| Crystal | Functional | d-band center of surface-layer Cu relative to the Fermi level [eV] |
|---|---|---|
| Cu(110) under 1.5% of biaxial tension | r²SCAN+rVV10 | -2.39 |